Simulation summary

HSE06 hybrid DFT predicts that a Si atom (bonded to 1 H at 1.74 Å and 4 C at 1.89 to 1.95 Å; bonded to the added H; 4.7 Å into the 4H-SiC from the interface) at interstitial H (charge -1; 5.5 Å into the 4H-SiC from the interface) in a stack of SiO2 film on (1-100)-oriented 4H-SiC (remark: one small model of the interface) has an intrinsic-atomic-orbital (IAO) charge of Si (ground state) of 1.04 e.